With optB88-vdW//rev-vdW-DF2, we obtain for the dissociation of adsorbed Ru(CO)4 into adsorbed Ru(CO)3 and adsorbed CO on the Ru/Si-terminated (110) surface of CsCl-type RuSi (remark: this method puts whole depositions too far uphill) a reaction energy (each species adsorbed separately) of -0.38 eV. Calculations on the dissociation of adsorbed SiClOCH3 into adsorbed CH3O and SiCl on the Si-terminated TaSi2(10-12) surface with optB88-vdW//rev-vdW-DF2 (remark: not checked against measurements) yield a reaction energy (each species adsorbed separately) of -0.46 eV. With RPBE//rev-vdW-DF2, we obtain for the dissociation of adsorbed CH3CH(CH3)OH into adsorbed CH3CH(CH2)OH and H on Cu(111) (remark: not checked against measurements) a reaction energy (each species adsorbed separately) of 1.08 eV. Calculations on the reaction Cl* + H* → HCl(g) (recombinative desorption) at neighbouring atoms of two dimers in one row (Si-Cl and Si-H) on otherwise H-covered Si0.5Ge0.5(001)-2×1, strained to the lattice of Si (−2.0%) (2.36 nm² cell) with r²SCAN+rVV10 (remark: not checked against measurements; one random arrangement of the alloy) yield a reaction energy (to the separated products) of 3.23 eV, a reaction energy (to the adsorbed products, before desorption) of 2.97 eV and a desorption energy of the gaseous product of 0.25 eV. With rev-vdW-DF2 on r²SCAN+rVV10 geometries, we obtain for the reaction Ta-N + HF → Ta-F + H-N of one molecule with one Ta-N bond in amorphous Ta3N5 (at one 2.08 Å bond picked for a low transition state, with the attacked Ta bonded to 6 N, and the leaving N to 3 Ta at angles of 90° and 100° to the bond) (remark: the same calculation in r2SCAN+rVV10 missed its lab check on reaction energies; a learned potential made the glass; the search is unsure in glasses with a metal; the molecule falls apart with no barrier; the attacked bond doesn't fully break) a reaction energy (from the free gas and the empty glass, negative if favourable) of -1.09 eV. Calculations on surface decomposition of CH3C(C)O* to CH3CC* + O* on the Al termination of RuAl(100) with optB88-vdW//rev-vdW-DF2 (remark: not checked against measurements) yield a reaction energy (each species adsorbed separately) of 0.21 eV. With RPBE//rev-vdW-DF2, we obtain for the cleavage of adsorbed TiHN into adsorbed TiH and one N adatom on the (N,Ti)-terminated (100) face of TiN (remark: this method puts whole depositions too far uphill) a reaction energy (each species adsorbed separately) of 3.19 eV. Calculations on the reaction [C5H4N]* + HfCl4 → Cl* + [C5H4N]HfCl3* at a full inhibitor layer of pyridine (bound by pyridine → C5H4N* + H*; 3.8 per nm²), less one molecule per cell, on bare C54-TiSi2(001) slab (A = 1.57 nm² per cell) with optB88-vdW//r²SCAN+rVV10 (remark: not checked against measurements; the slab has a lower form) yield a reaction energy (from the separated reactants to the adsorbed products) of -0.12 eV. Calculations on the reaction dmap* → CH3N(CH3)CH2C(CH3)O* + H* on Ni/Si-terminated NiSi(111) (dmap: 1-dimethylamino-2-propoxide) with optB88-vdW//rev-vdW-DF2 (remark: not checked against measurements) yield a reaction energy (each species adsorbed separately) of -0.29 eV. With RPBE//rev-vdW-DF2, we obtain for *CH3CH2OH + *Br → *CH3CH2O + *HBr on W(110) (remark: not checked against measurements) a reaction energy (each species adsorbed separately) of 1.09 eV. With rev-vdW-DF2, we obtain for cyclo[C(CH2CH3)CH2CH2CH2CH]_ads → cyclo[C(CH2CH3)CH2CH2CHCH]_ads + H_ads at the Al/Ni-terminated NiAl(110) surface (remark: not checked against measurements) a reaction energy (each species adsorbed separately) of 0.54 eV. With r²SCAN+rVV10//rev-vdW-DF2, we obtain for the reaction Co(CH2CHCH2)(CO)2* → Co(CH2CHCH2)(CO)* + CO* on Co/Si-terminated CoSi(100) (remark: this method puts whole depositions too far uphill; the slab's lower magnetic state isn't used) a reaction energy (each species adsorbed separately) of -0.71 eV.